Task: estimate the r2SCAN+rVV10 result for the reaction Si-CH3 + HCl → Si-Cl + CH4 of one molecule with one Si-CH3 bond in low-k organosilicate glass (SiCOH) with a 1:3 CH3:Si ratio (Si30C10O55H30 supercell) (averaged over 3 representative bonds) (remark: this method missed its lab check on reaction energies; the glass is a bond-switching model).
Answer: reaction energy (from the free gas and the empty glass, with the by-product removed to the gas, negative if favourable) -1.00 eV

Task: estimate the PBEsol on HSE06 geometries result for the (W_In + V_In) complex in indium gallium zinc oxide (space group P2/m, No. 10) (Ga and Zn ordered in rows, charge +1, spin 1/2, on the In site with 6 O at a mean 2.19 Å and the In site with 6 O at a mean 2.19 Å, about C1 symmetry, nucleus: W with 6 O at 1.80 to 2.17 Å, part of the defect, 5.23 Å from the atom with the most spin) (remark: transition-metal guests' couplings missed their lab check; the PAW potential made test molecules' isotropic parts too large; the isotropic part lacks core polarization).
Answer: isotropic ¹⁸³W hyperfine coupling a -0.03 MHz

Task: estimate the ωB97M-V/C-PCM//B3LYP-D4 result for Ge–Si bond cleavage in GeH(SiH3)F-SiH3 (a cluster model of SiGe) by OH⁻ in aqueous solution (3 additional explicit water molecules, 1 M etchant, associative mechanism) (remark: this method missed its lab check; no saddle was found, so a constrained structure stands in for it).
Answer: Gibbs energy of the second transition state relative to the separated reactants (Ge-O forms and Ge-Si breaks, 25 °C) 137.6 kJ/mol

Q: What does r2SCAN+rVV10 give for the reaction O-H* + Hf(MeCp)2Me(OMe) → O-Hf(MeCp)2(OMe)* + CH4 (Hf(MeCp)2Me(OMe) = methoxo(methyl)bis(methylcyclopentadienyl)hafnium) at a full inhibitor layer of acetic acid (bound by AcOH + OH* → C2H3O2* + H2O; 3.4 per nm²), less one molecule per cell, on amorphous SiO2 with 4.1 OH per nm² (1.45 nm² cell) (remark: not checked against measurements; one patch of a glass that a learned potential made; the slab has a lower form)?
A: The transition-state energy (relative to the separated reactants) is 0.05 eV, the activation barrier (from the adsorbed state) is 1.13 eV, the shift of the transition-state energy by the inhibitor (inhibited less uninhibited surface, each at its best site) is 0.79 eV, the reaction energy (from the separated reactants to the adsorbed products) is -2.25 eV and the reaction energy (from the separated reactants to the separated products) is -2.08 eV.

Task: estimate the PBE0-D3(BJ)//ωB97X-D3(BJ) result for the gas-phase dissociative ionization e⁻ + SnMe2(NMe2) → SnMe(NMe2)⁺ + CH3 + 2 e⁻ (remark: not checked against measurements).
Answer: thermochemical threshold energy at 0 K 8.61 eV

Q: What does r2SCAN meta-GGA give for N at the Ir(111)/TiN(001) coincidence interface (1 solute per 1.02 nm², 16:11 surface unit cell match, twist angle 4.3°, TiN strain 3.6% and 0.3%) (remark: not checked against measurements; an idealized interface, with no sites tried inside the TiN)?
A: The free-surface segregation energy from an interstitial site in bulk Ir (negative if bound) (solute on the Ir fracture surface) is -3.10 eV.

Q: What does harmonic transition-state theory on rev-vdW-DF2 give for the AlH(CH3)2Cl* + TaCl4* → Al(CH3)2Cl* + TaHCl4* step on the (110) surface of Al3Ta with Al termination (remark: this method missed its lab check on barriers; the program warned about an electronic state; the barrier may be too low, as DFT didn't follow the whole path; a much lower path may exist)?
A: The log10 of the forward rate constant in s⁻¹ (200 °C, per site at unit coverages) is -3.8, the log10 of the forward rate constant in s⁻¹ (300 °C, per site at unit coverages) is -1.1 and the log10 of the forward rate constant in s⁻¹ (400 °C, per site at unit coverages) is 0.9.

Task: estimate the r2SCAN meta-GGA result for a free-standing 1.14 nm thick (110) film of nickel disilicide (space group Fm-3m, No. 225) (number of atomic layers: 6, T: 300 K, transport axis: [1-10]) (remark: not checked against measurements).
Answer: ballistic conductance per width (Fermi level shifted by -0.2 eV) 5.31 G₀/nm, ballistic conductance per width (Fermi level shifted by -0.1 eV) 5.21 G₀/nm, ballistic conductance per width (Fermi level shifted by +0.1 eV) 4.94 G₀/nm and ballistic conductance per width (Fermi level shifted by +0.2 eV) 5.98 G₀/nm

Q: What does ωB97X-D3(BJ) give for gaseous WF6(NHMe2) (name: (dimethylamine)hexafluorotungsten)?
A: The largest F-W-N angle is 142 degrees.

Q: What does RPBE//rev-vdW-DF2 give for the reaction Co(C2H4)* → Co* + C2H4* on Co(0001) (remark: the saddle has no imaginary mode on a rigid slab)?
A: The activation barrier from the adsorbed reactant is 0.77 eV.

Task: estimate the scalar-relativistic r2SCAN result for an isolated pair of neutral Na and Pd atoms (lowest electronic state found, spin-unrestricted).
Answer: expectation value of S² (1.1 Å apart) 0.75, expectation value of S² (1.2 Å apart) 0.75, expectation value of S² (1.3 Å apart) 0.76, expectation value of S² (1.4 Å apart) 0.76, expectation value of S² (1.5 Å apart) 0.76 and expectation value of S² (1.6 Å apart) 0.76

Q: What does RPBE on rescaled r2SCAN geometries give for I trapped at a vacancy of Ti in TiN (space group Fm-3m) (I next to 6 N and 4 Ti, including the vacancy's formation, I taken from I2 gas, removed Ti referred to the pure element) (remark: not checked against measurements)?
A: The solution energy (without zero-point energy) is 12.59 eV and the solution energy (with zero-point energy from r2SCAN) is 12.62 eV.

Task: estimate the HSE06 hybrid DFT result for H_i close to the Si(111)–SiO2 boundary (depth of 0.1 Å in amorphous SiO2 from interface 2, 2 Si neighbor(s) in charge state +1, 1 Si neighbor(s) in charge state -1) (remark: one site in one model).
Answer: net spin moment (charge state 0) 1 μB, length of the H atom's shortest bond, to Si (charge state 0) 1.497 Å, intrinsic atomic orbital (IAO) charge of the H atom (charge state 0) -0.12 e and largest Hirshfeld spin of one atom, on Si (charge state 0) 0.43 μB

Q: What does r2SCAN+rVV10 give for polar orthorhombic (Pca21) Hf0.5Zr0.5O2 with Al on 6.25% of the cation sites, Ce on 3.12% of the cation sites and compensating vacancies on 1.56% of the O sites (stress-free, one quasi-random Zr15Hf14Al2CeO63 cell)?
A: The mean static permittivity (at fixed strain) is 24.3, the static permittivity along the long axis a (at fixed strain) is 20.3, the static permittivity along b (at fixed strain) is 25.7 and the static permittivity along the polar axis c (at fixed strain) is 26.8.

Task: estimate the optB88-vdW//rev-vdW-DF2 result for Al(C2H5)3Cl* + CoCl* → Al(C2H5)2Cl* + Co(C2H5)Cl* on CoAl(110) (Al/Co termination) (remark: this method puts whole depositions too far uphill; the program warned about an electronic state).
Answer: reaction energy (each species adsorbed separately) -0.50 eV

Task: estimate the r2SCAN-D4//PBE0-D3(BJ) result for the gas-phase reaction Ga(vinyl)3 → GaH(vinyl)2 + C2H2 (remark: not checked against measurements).
Answer: activation enthalpy at 298 K (one step) 208.0 kJ/mol

Q: What does rev-vdW-DF2 give for MoCl3/MoSi2(10-11) (hexagonal phase, Si termination) (remark: this method missed its lab check; the surface itself rearranges; some starts fell apart, so it may be short-lived)?
A: The adsorption energy (negative if bound) is -3.82 eV and the formation energy (against Mo(s), HCl(g) and H2(g)) is -2.73 eV.

Q: What does HSE06 on r2SCAN geometries give for an O atom (bonded to 1 In, 1 Ga and 1 Zn at 1.92 to 2.16 Å) in amorphous indium gallium zinc oxide with an atomic ratio of In:Ga:Zn = 3:1:1 (non-defective cell, melt-quench realization 2) (remark: such values missed their lab check; a learned potential made the glass)?
A: The quadrupole coupling C_Q of ¹⁷O is 4.06 MHz.

Q: What does RPBE//rev-vdW-DF2 give for bond scission in adsorbed HCO yielding CO* + H* on the Ni/Si termination of NiSi(010) (Miller indices for b < a < c)?
A: The activation barrier from the adsorbed reactant is 1.24 eV.

Q: What does HSE06 hybrid DFT give for an As_i center in zincblende gallium monophosphide (remark: the guest may have taken a host atom's site)?
A: The distance from the As atom to its nearest neighbour, P (charge +3) is 2.40 Å and the distance from the As atom to its nearest neighbour, P (charge +1) is 2.41 Å.

Task: estimate the HSE06 hybrid DFT result for V_O with 2 N substituted for 2 adjacent O near the amorphous SiO2/amorphous InGaZnO4 interface (model 2) (depth in a-InGaZnO4 = 0.5 Å, relative to interface 2) (remark: one site in one model; the defect moves or rebonds away from this site; this method missed its lab check).
Answer: isotropic N-14 hyperfine coupling of the atom with the most spin (charge state -1) 30.5 MHz

Q: What does HSE06 hybrid DFT give for interstitial O in a stack of amorphous HfO2 sandwiched between Ti3AlC(001) electrodes (9.1 Å from the outer electrode plane, interface 1, amorphous HfO2 region, 7.2×10¹³ per cm²) (remark: one site in one model; run without spin)?
A: The charge state at the electrode's Fermi level is -2 e, the number of Bader electrons that the electrode gains from the defect is -0.25, the length of the O atom's shortest bond, to Hf is 1.95 Å and the Bader charge of the O atom is -1.30 e.

Task: estimate the r2SCAN+rVV10//rev-vdW-DF2 result for the reaction Ru(tmm)(CO)3* → Ru(CH2C(CH)CH2)(CO)3* + H* on Ru(10-15) (tmm: trimethylenemethane) (remark: the same calculation in rev-vdW-DF2 missed its lab check; it probably has a faster way to split).
Answer: activation barrier from the adsorbed reactant 0.73 eV and energy of the transition state relative to the gas-phase reactant -4.70 eV

Task: estimate the r2SCAN+rVV10 result for wz-GaN with a cation-site Dy concentration of 25% (zero stress, one Ga36Dy12N48 special quasirandom structure (SQS)) (remark: not checked against measurements).
Answer: electromechanical coupling kt² 7.1 %